formula, space group, functional, average electron effective mass [m₀]
CdTlP₃O₆, R3, MGGAC, 1.02
ordered MgAu₂Se₂.₅S₁.₅, P1, optPBE-vdW, 0.89
lanthanum indium silver sulfide La₂In₃AgS₈, Imm2, r²SCAN, 0.17
C2Br4S2, P21/c, rVV10, 1.45